Calculated properties

Si–F bond scission by OH⁻(aq) in the SiH₂(SiH₃)–F cluster representing a halogen-etched Si surface (3 additional explicit H₂O, etchant at 1 mol L⁻¹, associative reaction path) was studied in ωB97M-V/SMD//B3LYP-D4 (remark: this method missed its lab check), where its reactant-complex free energy at 25 °C, referenced to the free reactants equals 34.5 kJ/mol, its G_rel of the intermediate (adduct, 25 °C, separated reactants as reference) equals -21.7 kJ/mol, its Gibbs free energy change ΔG on going from the separated reactants to the second TS (Si–F scission) at 25 °C equals -15.8 kJ/mol and its Gibbs free energy of the product complex relative to the separated reactants at 25 °C equals -31.7 kJ/mol.

An In atom (bonded to 5 O; 3.84 Å from the defect) at an O vacancy (charge +2; the missing O was bonded to 1 In and 3 Zn; nearest metals Zn at 1.8 Å, Zn at 2.4 Å, Zn at 2.5 Å, Zn at 2.9 Å and In at 3.2 Å) in amorphous In-Ga-Zn-O (In:Ga:Zn = 5:1:6) was studied in r²SCAN (remark: such values missed their lab check, which had only other elements; a learned potential made the glass), where its nuclear quadrupole interaction constant C_Q(¹¹⁵In) equals 263 MHz and its η (EFG) equals 0.55.

Within PBEsol + transition-state theory with r2SCAN vibrations, LaSi2 (space group I41/amd) (stoichiometric crystal) (remark: the same calculation in r2SCAN missed its lab check on diffusion in compounds; leaves out a mechanism that could be faster; a lower path may exist) is found to have a local Arrhenius slope −kB ∂ln D/∂(1/T) at 300 °C for net-transport, non-tracer D of whole formula units along c of 3.87 eV, a common logarithm of the c-axis net-transport diffusivity (not the tracer value) of whole formula units in cm²/s at 100 °C of -52.8, a common logarithm of the c-axis net-transport diffusivity (not the tracer value) of whole formula units in cm²/s at 300 °C of -34.5 and a common logarithm of the c-axis net-transport diffusivity (not the tracer value) of whole formula units in cm²/s at 400 °C of -29.4.

Within LAK on r2SCAN geometries, an O atom (bonded to 3 In and 1 Zn at 2.02 to 2.24 Å) in amorphous In-Ga-Zn oxide (In:Ga:Zn = 5:1:3) (defect-free, quenched sample 4) (remark: such values missed their lab check; a learned potential made the glass) is found to have a ¹⁷O NMR quadrupolar coupling parameter C_Q of 1.28 MHz.

Within HSE06 on r2SCAN geometries, an In atom (bonded to 6 O; 3.78 Å from the defect) at an O vacancy (charge +2; the missing O was bonded to 2 In and 2 Ga; nearest metals In at 2.2 Å, Ga at 2.4 Å, In at 2.5 Å, Ga at 2.6 Å and Ga at 3.4 Å) in amorphous In-Ga-O with In:Ga = 3:1 (remark: such values missed their lab check, which had only other elements; a learned potential made the glass; includes a lasting rearrangement of the glass) is found to have a nuclear quadrupole interaction constant C_Q(¹¹⁵In) of 175 MHz.

Within r²SCAN, an interstitial hydrogen atom in GaAs (lowest formation energy configuration for each q) is found to have a trace of the relaxation volume tensor for q = -1, EF at the VBM of 3.0 Å3, a defect relaxation volume in charge state -1 at EF = E_CBM of -14.7 Å3, a dE_f/dε_∥ ((001) biaxial strain, tension positive, charge state -1, EF = E_VBM) of -16 meV/%, a rate of change of the formation energy with uniaxial-stress tensile strain along [110], q = -1, Fermi energy at the valence band edge, lowest value over orientations of -12 meV/% and a strain coefficient of the formation energy (tension positive) for uniaxial loading along [110] with free lateral relaxation, most positive over orientations, charge -1, Fermi level at EV of -4 meV/%.

Within r2SCAN + T-matrix and Boltzmann transport, indium at a substitutional site in Si (charge state -1, free-carrier scattering neglected) (remark: this method missed its lab check on dopants that give free carriers) is found to have a number density of defects degrading the 300 K lattice thermal conductivity by 10% of 3e+18 per cm³ and a number density of defects degrading the 300 K lattice thermal conductivity by 50% of 7.1e+19 per cm³.

Within DD-r2SCAN, a fluorine–fluorine defect pair (F_O–F_O) in alpha-Al₂O₃ (lowest formation energy configuration for each q) (remark: not checked against measurements) is found to have a trace of the relaxation volume tensor for q = -2, EF at the VBM of 14.3 Å3, a defect relaxation volume in charge state -2 at EF = E_CBM of -1.8 Å3, a dE_f/dε_∥ ((001) biaxial strain, tension positive, charge state -2, EF = E_VBM) of -641 meV/%, a rate of change of the formation energy with uniaxial-stress tensile strain along [100], q = -2, Fermi energy at the valence band edge, lowest value over orientations of -305 meV/% and a strain coefficient of the formation energy (tension positive) for uniaxial loading along [100] with free lateral relaxation, most positive over orientations, charge -2, Fermi level at EV of -115 meV/%.

the gas-phase reaction GeCl3(NEt2) → GeCl2(NEt2) + Cl was studied in r2SCAN-D4//PBE0-D3(BJ), where its reaction enthalpy for bond cleavage at 298 K equals 349.7 kJ/mol.

Within HSE06-D3(BJ)//r2SCAN+rVV10, the reaction GaH(g) + H* → GaH2* (insertion in a surface bond) at a surface In atom on InN(0001) surface with hydrogen adatoms (75% H coverage of the top-layer atoms, lateral cell area 1.30 nm²) (remark: not checked against measurements) is found to have an Ea (relative to the adsorbed state) of 1.08 eV, an energy of the transition state above the separated reactants of -1.49 eV and an overall activation energy, largest rise from any state to a later one of 1.08 eV.

the transfer of an N,N'-diisopropylacetamidinato ligand from Al(iPr-amd)(CH₃)₂* to the Al/Co-terminated CoAl(110) surface, leaving Al(CH₃)₂* (iPr-amd: N,N'-diisopropylacetamidinate) was studied in RPBE//rev-vdW-DF2, where its ETS relative to the gas-phase reactant equals 1.25 eV.

Within r2SCAN ΔSCF, an oxygen-on-nitrogen substitution in cubic BN (charge -1, atom: B with 3 N at 1.53 Å and 1 B at 1.64 Å, 2.3 Å from the defect) (remark: such values missed their lab check, which had only other elements) is found to have a ΔBE(B 1s) vs. defect-free bulk of -2.97 eV, an initial-state contribution to the B 1s core-level shift relative to the perfect crystal of -2.36 eV and a final-state term of the B 1s CLS (referenced to the defect-free bulk) of -0.61 eV.

adsorbed C₂F₄ on bare Cu(111) (molecular adsorbate, areal density 1.14 nm⁻²) was studied in vdW-DF2 (remark: the same calculation in r2SCAN+rVV10 missed its lab check), where its binding energy to the surface (negative if bound) equals -0.01 eV.

Within LDA on r2SCAN+rVV10 geometries, a tetragonal P4mm BaTiO₃(001) slab between two VN(001) contacts held at the same potential (17 cation planes thick, ending in BaO, rock-salt VN strained to fit the film, abrupt single-domain model) (remark: the same calculation in r2SCAN+rVV10 missed its lab check; carriers spilled into the film in r2SCAN+rVV10, so barriers and fields reflect a pinned band edge, not the interface; includes any change in the interface's bonding) is found to have a ferroelectric modulation of the electron barrier height (polarisation away from minus towards the electrode) of -0.49 eV.

Within ωB97X-D3(BJ), gaseous WCl5(NCO)⁻ (doublet, anion of: pentachloro(isocyanato)tungsten) is found to have a vibrational zero-point energy of 0.536 eV.

Within rev-vdW-DF2, the elementary step cyclo[CH₂CH₂CH₂CH₂CH]* → cyclo[CH₂CH₂CH₂CHCH]* + H* on the Ru(10-15) surface (remark: not checked against measurements) is found to have a ΔEr (each adsorbed species calculated separately) of -0.54 eV.

Within LAK on r2SCAN geometries, GaAs (F-43m) with Si on 3.12% of the Ga sites (6.9×10²⁰ cm⁻³) (periodic array of neutral dopants, at the undoped r2SCAN lattice, no spin-orbit coupling) (remark: not checked against measurements) is found to have a ΔE_VBM (doped minus undoped, host cores aligned) of -0.056 eV, a remaining spectral weight at the top of the valence band of 99 %, a Si contribution to the valence band maximum of 0.4 %, an energy shift of the bottom of the conduction band on doping, with the cores of the host atoms lined up of -0.138 eV, a band-unfolding weight of the CBM state of 79 % and an atom-projected weight of Si at the conduction band edge EC of 5.4 %.

aqueous H₂O₂ oxidation of the Si-C bond in a SiF₃-CH₃ cluster representing low-k SiCOH (with 3 extra water molecules treated explicitly, 1 mol L⁻¹ etchant, oxidation via a multistep mechanism) was studied in DLPNO-CCSD(T)/CBS//B3LYP-D4 plus ωB97M-V/SMD solvation (remark: this method missed its lab check; in ωB97M-V/SMD it lies below a neighboring minimum, so is no barrier from that side), where its relative Gibbs energy of TS1 (Si-O bond forming and H transfer, 25 °C, separated reactants taken as zero) equals 62.1 kJ/mol.

Within PBE0-D3(BJ)//ωB97X-D3(BJ), the gas-phase dissociative ionization e⁻ + NiCl2(NHMe2) → NiCl2⁺ + HNMe2 + 2 e⁻ (remark: not checked against measurements; a ground state's spin is unsure) is found to have an Eth (thermochemical, 0 K) of 12.68 eV.

gaseous GaCl3(thf) (name: trichloro(tetrahydrofuran)gallium) was studied in ωB97M-V//ωB97X-D3(BJ), where its contribution of gallium 4s atomic orbitals to the molecular orbital holding the excess electron in the dissociated anion equals 36 %, its contribution of chlorine 3p atomic orbitals to the molecular orbital holding the excess electron in the dissociated anion equals 34 %, its contribution of gallium 4p atomic orbitals to the molecular orbital holding the excess electron in the dissociated anion equals 24 %, its excess-electron orbital weight outside the occupied shells of the isolated atoms (dissociated anion) equals 6 % and its RMS radius of the excess-electron orbital in the fragmented anion equals 2.0 Å.

Within r2SCAN+rVV10//rev-vdW-DF2, the Langmuir–Hinshelwood step acac(a) + CH₃OH(a) → Hacac(a) + CH₃O(a) over Rh(111) (Hacac: acetylacetone (enol), acac: acetylacetonate) (remark: not checked against measurements; the slab's lower magnetic state isn't used) is found to have a ΔEr (each adsorbed species calculated separately) of -0.12 eV.

the reaction Al(C2H5)3Cl* → Al(C2H5)3* + Cl* on Al/Ni-terminated NiAl(110) was studied in optB88-vdW//rev-vdW-DF2 (remark: the same calculation in rev-vdW-DF2 missed its lab check; only an estimate, as no saddle converged), where its activation energy (Ea) relative to the adsorbed reactant state equals 0.44 eV.

the elementary step NH₂NH* → NHNH* + H* at the Hf/N-terminated (100) surface of HfN was studied in RPBE//rev-vdW-DF2 (remark: the program warned about an electronic state), where its activation energy (Ea) relative to the adsorbed reactant state equals 1.09 eV.

Within HSE06-D3(BJ)//r2SCAN+rVV10, the reaction Ge2H6(g) → Ge2H5* + H* (dissociative adsorption) at neighbouring atoms of two dimers in one row (bare Ge and bare Ge) on clean Si(001)-2×1 (2.36 nm² cell) (remark: not checked against measurements) is found to have an adsorption energy before reaction (negative if bound) of -0.80 eV, a ΔE_rxn from the separated reactants to the product of -1.96 eV and a reaction energy ΔE, separated reactants → product, at the most favorable site found of -2.12 eV.